When a (110) film of CdTe (about 9 Å thick, with S for the outermost Te) is calculated with DFT (PBEsol), the valence band maximum below the vacuum level is 5.57 eV.

When a two-dimensional crystal of MoSeTe [P6_3mc, no. 186] (thickness of 2 layers) is calculated with HSE06@PBE (remark: doubtful), the valence band maximum below the vacuum level is 5.62 eV.

When a sheet of MoWS4 [C2/m] (1 layer) is calculated with PBE+D3(BJ), the valence band maximum below the vacuum level is 5.77 eV.

We ran DFT (r2SCAN) on the (010) surface of ScInN2 [C2/m] (6.5 Å film) and found that its valence band maximum below the vacuum level is 4.45 eV.

When a (11-20) slab of ordered Mg0.5Cd0.5S0.5Se0.5 [P3m1, no. 156] (thickness t = 6.3 Å) is calculated with DFT (PBE), the valence band maximum below the vacuum level is 5.98 eV.

When a (110) slab of zinc-blende GaSb (thickness t = 8.8 Å) is calculated with hybrid DFT (HSE06), the valence band maximum below the vacuum level is 4.92 eV. As measured, the (110) surface of GaSb (F-43m) has an ionisation energy of 4.79 eV (single crystal, (110) face, 1x1 surface).

We ran DFT (PBEsol) on a (110) slab of ordered Sn0.5Si0.5O2 [C222_1, no. 20] (thickness t = 15.4 Å) and found that its valence band maximum below the vacuum level is 8.31 eV.

We ran r²SCAN0+D4 on a (0001) slab of low quartz (SiO2) (thickness t = 5.4 Å) and found that its valence band maximum below the vacuum level is 10.14 eV. Measurements on SiO2 (amorphous) find an ionisation energy of 9.4 eV.

When a two-dimensional crystal of SnSSe [P6_3mc, no. 186] (thickness of 4 layers) is calculated with DFT (LDA) (remark: doubtful), the valence band maximum below the vacuum level is 6.50 eV.

We ran DFT (PBE) on a (11-20) slab of Al2CS [R-3m, no. 166] (thickness t = 9.6 Å) and found that its valence band maximum below the vacuum level is 4.73 eV.

When a (001) slab of rutile HfO2 (thickness t = 6.4 Å) is calculated with revTPSS, the valence band maximum below the vacuum level is 6.43 eV.

We ran DFT (PBEsol) on a two-dimensional crystal of As2Se3 and found that its valence band maximum below the vacuum level is 5.19 eV.

When a (110) slab of rock-salt PbSe (thickness t = 8.6 Å) is calculated with WC, the valence band maximum below the vacuum level is 4.51 eV.

When a (11-20) slab of Zn2SrN2 [P-3m1, no. 164] (thickness t = 5.4 Å) is calculated with DFT (PBE), the valence band maximum below the vacuum level is 3.42 eV.

When the (110) surface of zinc-blende GaN [F-43m] (11.1 Å film) is calculated with DFT (PBE), the valence band maximum below the vacuum level is 5.79 eV. As measured, GaN (P63mc) has an ionisation energy of 7.5 eV (p-type; sum of electron affinity and band gap).

When a two-dimensional crystal of 2H-WSSe [P6_3mc, no. 186] (thickness of 2 layers) is calculated with PBE0@PBE (remark: doubtful), the valence band maximum below the vacuum level is 4.90 eV.